PBEsol run on Ag2CuSn in Pmn21, (001) biaxial strain, ε = -2.4% finished: density of states within about 0.2 eV of the Fermi level = 0.258 states/eV per atom, energy relative to the unstrained cell = 7.278 meV/atom, mean in-plane stress, positive in tension = -2.287 GPa
WC run on HfSnS4 in Cmmm, under biaxial strain of +1.5% in the (001) plane, other dimensions fixed finished: density of states within about 0.2 eV of the Fermi level = 0.090 states/eV per atom